Simulation summary

LDA run on Ag₂CuIn₄(001) slab in No. 12, 16.2 Å film (remark: doubtful: it includes the strain energy of another functional's geometry) finished: γ_surf = 0.8 J m⁻²
r2SCAN run on O₅OsPRu in No. 15 finished: volume = 12 A^3/atom
PBEsol run on CuFePt₂ in No. 47 finished: average DOS within approximately ±0.4 eV of the Fermi level = 0.771 states/eV per atom, largest atomic spin magnetic moment = 3.168 μ_B
r²SCAN+D4+SOC run on BiTe₂ in No. 12, Bi(Te)⁰ (site 4 of 4), 36-atom cell, Te-rich (remark: doubtful: it includes the strain energy of another functional's geometry) finished: formation enthalpy = 0.8 eV
HSE06 run on Pt₇Si₂Zr(100) slab in No. 139, 6.0 Å film (remark: doubtful: it includes the strain energy of another functional's geometry) finished: γ_surf = 2.1 J m⁻²
vdW-DF2 run on Ag₂PdSn in No. 187, Cd(Pd), 1 in 9 (remark: doubtful: it includes the strain energy of another functional's geometry) finished: substitution energy E_sub = -0.5 eV
PBEsol run on CoGe₂(101) slab in No. 140, 9.4 Å film finished: vacuum work function = 4.7 eV
HSE06 run on Li₂O₆SiTe in No. 146, Nb(Te), 1 in 7 finished: calculated width of the largest electronic gap close to EF = 4.834 eV, calculated energy gap between occupied and unoccupied states = 0.713 eV, net spin magnetization integrated over the cell = 1 μ_B, largest atomic spin magnetic moment = 0.184 μ_B